reaction Ru(cymene)(chd)* + O* → Ru(cyclo[CH2CHCHCHCHCH])(cymene)* + OH* on Ru(10-15) precovered with 5.9 O per nm², 1.69 nm² cell, chd: 1,3-cyclohexadiene, cymene: p-cymene by rev-vdW-DF2 (remark: this method missed its lab check on clean surfaces' barriers; the barrier may be far too high, as the path may not begin at the reactant's lowest pose; the layer rearranges into a higher form than its reference, and a lower one may exist; the search may have missed a lower arrangement of the layer; the clean surface's cell may differ in width) → transition-state destabilization relative to the clean surface, both energies referenced to the gas (positive = less stable) 3.43 eV
Ir(hfac)(CO)2(ads) → Ir(hfac)(CO)(ads) + CO(ads) on Ir(211) bearing 4.4 Al atoms per square nanometre, 1.82 nm² cell, hfac: hexafluoroacetylacetonate by optB88-vdW//rev-vdW-DF2 (remark: the same calculation in rev-vdW-DF2 missed its lab check on clean surfaces' barriers; the clean surface's value is doubtful) → transition-state destabilization relative to the clean surface, both energies referenced to the gas (positive = less stable) -1.22 eV